First-principles data

We ran GGA-PBEsol on O-deficient, Mg-doped monoclinic ZrO2 (P21/c), 6.25% of cation sites holding Mg and 3.12% of O sites empty for charge neutrality (epitaxial constraint: polar phase (001), biaxial strain -2%, orientation of lowest energy for this phase, 1 SQS, Zr30Mg2O62) (remark: not checked against measurements) and found that its shortest cell edge in the pseudocubic setting is 4.955 Å, its intermediate pseudocubic lattice parameter is 5.123 Å and its longest pseudocubic lattice constant is 5.378 Å.

When m-phase HfO2 (P21/c), Y dopant at 6.25% of cation sites, O vacancies at 1.56% (charge-compensating) and 3.12% (uncompensated) of O sites (cell and ions relaxed to zero stress, single Hf30Y2O61 SQS cell) is calculated with HSE (remark: not checked against measurements), the shortest cell edge in the pseudocubic setting is 5.149 Å, the intermediate pseudocubic lattice parameter is 5.184 Å and the longest pseudocubic lattice constant is 5.310 Å.